Simulation summary

compound, system, method, remark, result
amorphous Ga-Zn oxide (Ga:Zn = 1:2), "Zn atom (with a share of the trapped electrons; neighbours O at 1.97, 2.09 and 2.10 Å; nearest metal Zn at 2.43 Å; 1.48 Å from the defect) at an O vacancy with one H 2.6 Å away (charge -1; as H on metal; the missing O was bonded to 4 Zn; the metals nearest to the vacant site are Zn at 1.5 Å, Zn at 1.6 Å, Zn at 1.8 Å, Zn at 2.1 Å and Zn at 3.5 Å)", r2SCAN ΔSCF, "not checked against measurements; a learned potential made the glass; metals trap two of the electrons, and in HSE06 such forms are almost never as stable as charge +1; without the cell's charged background, about 0.2 eV higher per unit of positive charge", Zn 2p core-level binding energy shift relative to the Zn average in the defect-free film 0.05 eV
amorphous In-Ga-Zn oxide (In:Ga:Zn = 1:3:6), "Zn atom (with a share of the trapped electrons; neighbours O at 1.94, 1.96 and 2.09 Å; nearest metal Ga at 2.43 Å; 4.21 Å from the defect) at interstitial H (charge -1; as a hydroxyl; nearest metals Ga at 2.5 Å, Zn at 2.5 Å, In at 3.0 Å, In at 3.0 Å and Ga at 3.0 Å)", HSE06 ΔSCF on r2SCAN geometries, "not checked against measurements; a learned potential made the glass; it may ionize in a larger cell; metals trap two of the electrons, and in HSE06 such forms are almost never as stable as charge +1; without the cell's charged background, about 0.2 eV higher per unit of positive charge", Zn 2p core-level binding energy shift relative to the Zn average in the defect-free film -0.57 eV
amorphous InGaZnO_x (In/Ga/Zn molar ratio 2/3/1), metal with a share of the trapped electrons at interstitial H (charge -1; with two electrons trapped on metals), r2SCAN ΔSCF, "not checked against measurements; a learned potential made the glass; without the cell's charged background, about 0.2 eV higher per unit of positive charge; some sites may ionize in a larger cell; some sites include a lasting rearrangement of the glass; most sites are probably less stable than at charge +1", "Zn 2p binding energy minus its mean value in the defect-free film (averaged over 4 Zn sites) -0.37 eV; minimum Zn 2p core-level shift (CLS) across 4 Zn sites, referenced to the mean Zn binding energy in the defect-free film -0.64 eV; ΔBE(Zn 2p) relative to the Zn mean in the defect-free film (max of 4 Zn sites) 0.21 eV"
amorphous Ga-Zn oxide (Ga:Zn = 5:1), "Zn atom (with a share of the trapped electrons; neighbours O at 2.02, 2.02 and 2.03 Å; nearest metal Ga at 2.43 Å; 2.66 Å from the defect) at interstitial H (charge -1; as a hydroxyl; nearest metals Ga at 2.3 Å, Ga at 2.4 Å, Ga at 2.6 Å, Zn at 2.7 Å and Ga at 3.1 Å)", LAK ΔSCF on r2SCAN geometries, "not checked against measurements; a learned potential made the glass; metals trap two of the electrons; without the cell's charged background, about 0.2 eV higher per unit of positive charge", Zn 2p core-level binding energy shift relative to the Zn average in the defect-free film -0.38 eV